Crystal; Case; Functional; Remark; Result
reaction Hf(MeCp)(NH)* → Hf(MeCp)* + NH* on Hf/N-terminated HfN(100); -; r2SCAN+rVV10//rev-vdW-DF2; the same calculation in rev-vdW-DF2 missed its lab check; activation energy from the adsorbed reactant 2.43 eV
elementary step WCl3* + * → WCl2* + Cl* on W(110); -; RPBE//rev-vdW-DF2; the saddle is mainly another motion than the bond's breaking; activation energy from the adsorbed reactant 0.56 eV
the reaction SiH(CH3)3* → Si(CH3)3* + H* on Ir(111) precovered with 3.1 acac per nm²; 1.61 nm² cell, acac: acetylacetonate; rev-vdW-DF2; "this method missed its lab check on clean surfaces' barriers; the layer has a lower arrangement that the search missed; the barrier may be too high, as the path starts above the reactants' lowest state; the layer rearranges into a higher form than its reference, and a lower one may exist; the search may have missed a lower arrangement of the layer"; "activation energy from the adsorbed reactant 1.04 eV; apparent activation barrier, referenced to the gas-phase reactant 0.71 eV"
the reaction Ru(chd)(CO)3* → Ru(chd)(CO)2* + CO* on Al-terminated RuAl(100) precovered with 22.3 Ru per nm²; 1.61 nm² cell, chd: 1,3-cyclohexadiene; optB88-vdW//rev-vdW-DF2; "the same calculation in rev-vdW-DF2 missed its lab check on clean surfaces' barriers; the surface itself rearranges; the layer rearranges into a higher form than its reference, and a lower one may exist; an adsorbate's ring lies on the surface, and has nearly left its metal; it may split as it lands; the barrier may be too high, as the path starts above the reactants' lowest state; the search may have missed a lower arrangement of the layer"; activation energy from the adsorbed reactant 0.40 eV
the reaction CH3CH2I* → CH2CH2I* + H* on Rh(111) precovered with 2.5 Me-amd per nm²; 1.57 nm² cell, Me-amd: N,N'-dimethylacetamidinate; optB88-vdW//rev-vdW-DF2; "the same calculation in rev-vdW-DF2 missed its lab check on clean surfaces' barriers; a reactant or product has no intact minimum"; "activation energy from the adsorbed reactant 0.99 eV; apparent activation barrier, referenced to the gas-phase reactant -0.11 eV"
the reaction SiCl4* → SiCl3* + Cl* on Si-terminated TaSi2(10-12) precovered with 3.9 N(CH3)2 per nm²; 1.53 nm² cell; RPBE//rev-vdW-DF2; "the barrier may be too low, as DFT didn't follow the whole path; the reactant is unbound in this method, so this means little"; activation energy from the adsorbed reactant 1.85 eV
the reaction ZrBr* → Zr* + Br* on Al-terminated D023-ZrAl3(110); -; optB88-vdW//rev-vdW-DF2; the same calculation in rev-vdW-DF2 missed its lab check; activation energy from the adsorbed reactant 1.13 eV
elementary step Co(CH3NC(CH3)NCH2)(ads) → Co(ads) + CH3NC(CH3)NCH2(ads) on the mixed Co/Si-terminated CoSi2(110) surface; -; optB88-vdW//rev-vdW-DF2; "the same calculation in rev-vdW-DF2 missed its lab check; an earlier saddle may be higher"; activation energy from the adsorbed reactant 0.34 eV
the reaction Mo(CH2CHCHCH2)3* → Mo(CH2CHCHCH2)2(CH2CHCHCH)* + H* on Mo(110) precovered with 1.7 CH2CHCHCH2 per nm²; 1.75 nm² cell; rev-vdW-DF2; this method missed its lab check on clean surfaces' barriers; activation energy from the adsorbed reactant 0.17 eV
reaction Al(N(CH3)2)(Me-amd)* → Al(N(CH3)2)* + Me-amd* on Al/Cu-terminated η2-CuAl(001) (axes b < c < a); Me-amd: N,N'-dimethylacetamidinate; RPBE//rev-vdW-DF2; "the saddle has no imaginary mode on a rigid slab; DFT didn't follow the whole path"; activation energy from the adsorbed reactant 1.21 eV
loss of H from CH2* giving CH* + H* on Si-terminated MnP-type RhSi(011), axes b < a < c, pre-dosed with 12.6 Si per nm²; cell cross-section 1.58 nm^2; rev-vdW-DF2; "this method missed its lab check on clean surfaces' barriers; the search may have missed a lower arrangement of the layer"; "activation energy from the adsorbed reactant 1.43 eV; E_a of the reverse step, with the products adsorbed apart as the reference 1.84 eV; change in transition-state energy from the clean surface, with both energies relative to the gas -0.63 eV"
the reaction CH3I* → CH3* + I* on Si-terminated Mo5Si3(110); -; r2SCAN+rVV10//rev-vdW-DF2; the same calculation in rev-vdW-DF2 missed its lab check; "activation energy from the adsorbed reactant 0.68 eV; apparent activation barrier, referenced to the gas-phase reactant -0.32 eV"